- ScAgTiS4 [Imma], Ga substituting for Ti, 1 in 4: DFT-r2SCAN lattice parameter a 7.322 angstrom, lattice constant b 7.536 angstrom, unit cell dimension c 10.49 angstrom, average distance from the dopant site to its 6 nearest neighbors 2.483 angstrom, atomic volume change ΔΩ/Ω_0 0.096 %
- hexagonal In1 N1 Ti2 [P6_3/mmc, #194]: DFT (LDA) density of states N(E) averaged over approximately E_F ± 0.2 eV 0.557 states/eV per atom